Calculated properties

crystal & space group & system & functional & remark & result \\
\hline
SrLa2 (10-11) surface & P-3m1 & 15.5 Å film & HSE06 & - & calculated band gap 0.0 eV \\
AgCrTiS4 & P2/m & point defect Cd_Cr, 1 in 4 & r2SCAN+rVV10 & doubtful: the moment doesn't fit the electron count, so bands are partly filled on this k-mesh & calculated gap between filled and empty levels 0.000 eV \\
CoNiZnGe (110) surface & F-43m & 8.1 Å film & r2SCAN+rVV10 & - & density of states within about 0.2 eV of the Fermi level 0.415 states/eV per atom; spin polarisation near the Fermi level 3.72 %; largest spin moment on one atom 1.519 μB \\
Ti2Pt2Co3Cu & Pm & - & PBEsol & - & net moment 0.3 μB/atom \\
WHfTe3S & Cm & - & HSE06 & - & density of states within about 0.4 eV of the Fermi level 0.432 states/eV per atom \\
Ta3Nb2CN4 & P3m1 & neutral point defect V_N (site 4 of 4), 40-atom cell, from the pure elements & PBEsol & - & defect formation energy 4.3 eV \\
ZrGeO4 (010) surface & P21/c & 7.0 Å film & WC & - & electron affinity 4.6 eV \\
PtAgCu2Al6 & Cm & - & rev-vdW-DF2 & - & calculated band gap 0.0 eV \\
Pd2CuIn (100) surface & I4/mmm & 4.1 Å film & PET-OMat-S (machine-learned potential) & - & surface energy 1.2 J/m2 \\
Y2Pd2In & P4/mbm & (100) surface, 3.8 Å film & optB86b-vdW & - & work function 3.4 eV \\
Ag3CuIn4Te8 & P-4 & point defect Ge_In (site 2 of 3), 1 in 8 & r2SCAN & - & substitution energy 1.6 eV \\
CsAg2Br3 & Cmcm & Cl substituting for Br (4-fold site), 1 in 12 & MACE-MPA-0 (machine-learned potential) & - & substitution energy -0.1 eV \\
Pd2P (111) surface & Fm-3m & 19.6 Å film & rVV10 & - & density of states within about 0.2 eV of the Fermi level 0.669 states/eV per atom \\
Zn4Se3Te & I-42m & - & HSE06 & - & volume 25 Å³/atom \\
ordered Ba0.5Sr0.5Al2O4 & Imm2 & neutral point defect H_i, 28-atom cell, from the pure elements & PBEsol+D3 & doubtful: it includes the strain energy of another functional's geometry & defect formation energy 2.4 eV \\
In2GaAl3Sb6 & P1 & point defect Pb_Al (site 1 of 2), 1 in 9 & LDA & - & calculated gap between filled and empty levels 0.000 eV \\
RbNaTlBi & R3m & (11-20) surface, 5.3 Å film & PBEsol & - & electron affinity 1.8 eV \\
HfGe2SiO8 & Pm & point defect Ag_Si, 1 in 4 & HSE06 & - & substitution energy 10.1 eV \\
Sc4Ti2Zn7 & R3m & - & MACE-MPA-0 (machine-learned potential) & - & shear modulus (Hill average) 36.15 GPa; Young's modulus (Hill average) 93.96 GPa; highest zone-centre vibration of the computed cell 197.8 cm⁻¹; energy of mixing from Sc6Zn7 and Ti6Zn7 in the R-3m structure 41.41 meV/atom; Poisson's ratio (Hill average) 0.300; longitudinal speed of sound in a polycrystal 4.834 km/s \\
Hf4Ru7Ge6 & Im-3m & point defect Nb_Hf, 1 in 8 & TASK & - & density of states within about 0.4 eV of the Fermi level 0.461 states/eV per atom \\
AgCu2SnSe4 & I-42m & neutral point defect V_Se, 32-atom cell & HSE06 & doubtful: the run may have ended in a false, metastable or unconverged electronic or spin state & density of states within about 0.4 eV of the Fermi level 0.426 states/eV per atom \\
Ta2WSe2Te4 & P3m1 & neutral point defect V_Ta (site 1 of 2), 36-atom cell, from the pure elements & MACE-MPA-0 (machine-learned potential) & doubtful: it includes the strain energy of another functional's geometry & defect formation energy 2.0 eV \\
Sc2Se3 & Fddd & - & LDA & doubtful: it includes the strain energy of another functional's geometry & energy of formation -1.7 eV/atom \\
cryolite (Na3AlF6) & - & neutral point defect V_F (site 1 of 3), 40-atom cell, from the pure elements & r2SCAN & - & defect formation energy 7.1 eV \\
Ta5Pt (100) surface & C2/m & 4.8 Å film & HISS & - & work function 3.6 eV \\
In2Al2NAs3 & Amm2 & neutral point defect V_As (site 2 of 2), 32-atom cell, from the pure elements & HSE06 & doubtful: it includes the strain energy of another functional's geometry & defect formation energy 1.3 eV \\
TlCuHfS3 & Cmcm & point defect Br_S (3-fold site), 1 in 18 & PBEsol & - & substitution energy 0.6 eV \\
CmPd3 (111) surface & Pm-3m & 4.7 Å film & HSE06 & not the ground state & density of states within about 0.2 eV of the Fermi level 0.283 states/eV per atom; spin polarisation near the Fermi level 33.48 %; largest spin moment on one atom 6.816 μB \\
TiAgAl2 & P4mm & - & PBEsol & - & density of states within about 0.4 eV of the Fermi level 0.532 states/eV per atom \\
Zr3AlC2 MAX phase & P63/mmc & point defect Mo_Al, 1 in 6 & r2SCAN & - & lattice constant a 3.322 Å; lattice constant c 19.83 Å; mean distance from the doped site to its 12 nearest neighbours 3.150 Å; change in volume per atom -1.308 % \\
BaRhPd2Ga4 & R-3m & - & MACE-MPA-0 (machine-learned potential) & - & elastic constant C44 33.09 GPa; Poisson's ratio (Hill average) 0.309; longitudinal speed of sound in a polycrystal 3.657 km/s; transverse speed of sound in a polycrystal 1.924 km/s; elastic Debye temperature 236.4 K \\
La4PdZn (101) surface & P4/mcc & 7.0 Å film & HSE06 & - & work function 2.9 eV \\